DFT results

compound  space group  case  theory  V/N [Å3/atom]
HfTi3Si4  P2_1/m  ordering with P21/m symmetry, 40% of pairs unlike  r2SCAN meta-GGA  15.3